Calculated properties

crystal; symmetry; method; electron effective mass [m_0]
HgRb₂Se₂; Ibam; r²SCAN+rVV10; 0.29
O₃PaRb; Pm-3m; DFT (r2SCAN); 13.00
BaMg₂N₂; I4/mmm; DFT (r2SCAN); 0.68
AlCOTm; P6₃mc; DFT (r2SCAN); 0.47
BaCr₂O₈Rb₂; R-3m; DFT (r2SCAN); 4.60
RbEu(SeO4)2; C2/m; DFT (r2SCAN); 29.00
As₂Cs₄S₅; Cm; r²SCAN+rVV10; 1.30
ScUCl6; C2/m; r²SCAN+rVV10; 2.70
NaMn(SCN)₃·3H₂O; P-3; r²SCAN+rVV10; 17.00
HO₆OsRa₂; Cm; DFT (r2SCAN); 2.20
AgBaPS₄; I-4; r²SCAN+rVV10; 2.70
C₁₂H₁₁Br₂HgN₃O₂; P-1; r²SCAN+rVV10; 5.50